Calculations on SbS in P-3m1 with r²SCAN+D3(BJ) yield a crystallographic density Dx of 5.005 g/cm^3, an average nearest-neighbor distance of 2.734 Å, a length of lattice vector a of 3.950 Å and an average first-shell bond length around the Sb site of 2.789 Å.
With DFT (r2SCAN), we obtain for Sc4Pt3In in R-3m a crystallographic density Dx of 9.726 g/cm^3, an average nearest-neighbor distance of 2.807 Å, a length of lattice vector a of 4.729 Å, a c of 23.27 Å and an average first-shell bond length around the Pt site of 3.043 Å.
Calculations on SrCaIr3Rh in R-3m (R-3m order with 25% unlike pairs) with DFT (r2SCAN) yield a crystallographic density Dx of 12.11 g/cm^3, an average nearest-neighbor distance of 2.823 Å, a length of lattice vector a of 5.344 Å and a c of 26.86 Å.
With DFT (r2SCAN), we obtain for Cu2SnSiP4 in I-4 a crystallographic density Dx of 4.275 g/cm^3, an average nearest-neighbor distance of 2.293 Å, a length of lattice vector a of 5.378 Å, a c of 10.68 Å and a ⟨d⟩ from the Cu site to its 4 NNs of 2.265 Å.
Calculations on tetragonal Al1 S3 Y4 in I4/mmm, #139 with DFT (r2SCAN) yield a crystallographic density Dx of 4.372 g/cm^3, an average nearest-neighbor distance of 2.815 Å, a length of lattice vector a of 5.661 Å, a c of 11.35 Å and a ⟨d⟩ from the Al site to its 6 NNs of 2.849 Å.
With DFT (PBEsol), we obtain for monoclinic Au3 In2 Ni4 in C2/m, #12 a crystallographic density Dx of 13.37 g/cm^3, an average nearest-neighbor distance of 2.624 Å, a length of lattice vector a of 7.977 Å, a length of lattice vector b of 4.087 Å, a c of 8.131 Å and a β (conventional cell) of 98.62 deg.
With DFT (r2SCAN), we obtain for orthorhombic Au2 Bi1 Cu10 In3 in Pmmm, #47 a crystallographic density Dx of 10.81 g/cm^3, an average nearest-neighbor distance of 2.708 Å, a length of lattice vector a of 5.671 Å, a length of lattice vector b of 5.781 Å, a c of 7.415 Å and a ⟨d⟩ from the Cu site to its 12 NNs of 2.785 Å.
Calculations on monoclinic F3 Ga4 P3 in Cm, #8 with DFT (r2SCAN) yield a crystallographic density Dx of 4.184 g/cm^3, an average nearest-neighbor distance of 2.085 Å, a length of lattice vector a of 12.95 Å, a length of lattice vector b of 3.934 Å, a c of 6.682 Å and a β (conventional cell) of 91.87 deg.
Calculations on rhombohedral Hg2 S1 Te4 Zn3 in R3m, #160 with DFT (r2SCAN) yield a crystallographic density Dx of 6.449 g/cm^3, an average nearest-neighbor distance of 2.600 Å, a length of lattice vector a of 4.353 Å, a c of 53.65 Å and a ⟨d⟩ from the Hg site to its 4 NNs of 2.788 Å.
Calculations on rhombohedral Cd2 Hg1 Te5 Zn2 in R3m, #160 (R3m order with 10% unlike pairs) with DFT (r2SCAN) yield a crystallographic density Dx of 6.081 g/cm^3, an average nearest-neighbor distance of 2.735 Å, a length of lattice vector a of 4.511 Å and a c of 111.0 Å.
With DFT (r2SCAN), we obtain for trigonal Hf1 N3 Nb1 Zr1 in P3m1, #156 a crystallographic density Dx of 9.773 g/cm^3, an average nearest-neighbor distance of 2.232 Å, a length of lattice vector a of 3.194 Å, a c of 7.781 Å and a ⟨d⟩ from the Zr site to its 6 NNs of 2.279 Å.
With DFT (PBEsol), we obtain for tetragonal Cu1 Ta1 in P4/mmm, #123 a crystallographic density Dx of 13.89 g/cm^3, an average nearest-neighbor distance of 2.733 Å, a length of lattice vector a of 2.767 Å, a c of 3.817 Å and a d_min(Cu–any atom) of 2.733 Å.
With DFT (r2SCAN), we obtain for orthorhombic Bi2 O6 Te1 in Aea2, #41 a crystallographic density Dx of 8.787 g/cm^3, an average nearest-neighbor distance of 2.046 Å, a length of lattice vector a of 5.384 Å, a length of lattice vector b of 16.70 Å, a c of 5.394 Å and a ⟨d⟩ from the Te site to its 6 NNs of 1.930 Å.
With DFT (PBEsol), we obtain for FePt6Cd in P4/mmm a crystallographic density Dx of 18.49 g/cm^3, an average nearest-neighbor distance of 2.717 Å, a length of lattice vector a of 3.919 Å, a c of 7.826 Å and a ⟨d⟩ from the Cd site to its 12 NNs of 2.818 Å.
With DFT (r2SCAN), we obtain for monoclinic As3 P1 Te6 in P2₁/m, #11 a crystallographic density Dx of 5.430 g/cm^3, an average nearest-neighbor distance of 2.634 Å, a length of lattice vector a of 12.95 Å, a length of lattice vector b of 4.013 Å, a c of 13.14 Å and a β (conventional cell) of 113.8 deg.
With r²SCAN+D3(BJ), we obtain for rhombohedral In2 O4 Sr1 in R3̄m, #166 a crystallographic density Dx of 5.716 g/cm^3, an average nearest-neighbor distance of 2.117 Å, a length of lattice vector a of 3.741 Å, a c of 27.41 Å and an average first-shell bond length around the In site of 1.977 Å.